1. α-CaF2, silver hopping between interstitial positions, path: the lowest for long-range travel, charge 0: r2SCAN (remark: the supercell may bias an open shell's anisotropy; it may have changed its form; not checked against measurements) migration energy at +2% biaxial strain in the (001) plane for the most favorable orientation 0.930 eV